DFT results

r2SCAN predicts that Pb$_6$HgSe$_3$Te$_4$ (No. 160) has a ΔE$_f$ of -0.4 eV/atom.
r2SCAN predicts that AlCo$_2$Ni (No. 123) has a ΔE$_f$ of -0.3 eV/atom.
RPA@r²SCAN predicts that TaNiCu$_2$ (No. 99) has a ΔE$_f$ of 0.0 eV/atom.
AM05 gives Au$_2$Sb (No. 225) (remark: doubtful: it includes the strain energy of another functional's geometry) a ΔE$_f$ of 0.1 eV/atom.
HSE06 gives TaMoIr$_2$ (No. 65) (remark: doubtful: it includes the strain energy of another functional's geometry) a ΔE$_f$ of -0.5 eV/atom.
r2SCAN predicts that Zn3Mg2STe4 (R3m) has a ΔE$_f$ of -0.8 eV/atom.
LDA gives Ti6Te3Se (Amm2) (remark: doubtful: it includes the strain energy of another functional's geometry) a ΔE$_f$ of -0.7 eV/atom.
LDA predicts that LuMgNO (No. 123) (remark: doubtful: it includes the strain energy of another functional's geometry) has a ΔE$_f$ of -2.5 eV/atom.
rev-vdW-DF2 gives Fe$_7$NiN$_2$ (No. 139) (remark: doubtful: it includes the strain energy of another functional's geometry) a ΔE$_f$ of -0.1 eV/atom.
HSE06 predicts that Sn5Ge2Si3 (R3m) has a ΔE$_f$ of 0.2 eV/atom.
rSCAN gives AgIn$_3$As$_2$S$_2$ (No. 115) a ΔE$_f$ of -0.5 eV/atom.
PET-OMat-S (machine-learned potential) predicts that Sr2HgP2 (I4/mmm) has a ΔE$_f$ of -0.8 eV/atom.
HSE06 gives Pb$_3$ZnS$_2$Te$_2$ (No. 160) a ΔE$_f$ of -0.4 eV/atom.
GAM gives KNa2PO3S (Cm) (remark: doubtful: it includes the strain energy of another functional's geometry) a ΔE$_f$ of -1.8 eV/atom.
r2SCAN predicts that Sc$_4$Sb$_3$Se (No. 221) has a ΔE$_f$ of -1.3 eV/atom.
WC gives MgInAlSe$_4$ (No. 82) (remark: doubtful: it includes the strain energy of another functional's geometry) a ΔE$_f$ of -0.8 eV/atom.
SCAN gives GaAlB2Sb4 (Cm) (remark: doubtful: it includes the strain energy of another functional's geometry) a ΔE$_f$ of 0.2 eV/atom.
vdW-DF3-opt2 gives PdZn$_2$ (No. 164) a ΔE$_f$ of -0.3 eV/atom.
r²SCAN+SOC gives In5P4As (I-4m2) a ΔE$_f$ of -0.4 eV/atom.
RPA@r²SCAN gives CdSiN2 (I-42d) a ΔE$_f$ of -0.7 eV/atom.
r2SCAN gives Nb$_5$WC$_3$N$_3$ (No. 156) a ΔE$_f$ of -0.8 eV/atom.
HSE06 gives ordered Si$_{0.5}$Ge$_{0.375}$Sn$_{0.125}$ (No. 8) a ΔE$_f$ of 0.2 eV/atom.
HSE06 predicts that PbZnSeTe (P3m1) has a ΔE$_f$ of -0.5 eV/atom.
HSE06 predicts that LaPbS$_2$Cl (No. 11) has a ΔE$_f$ of -1.7 eV/atom.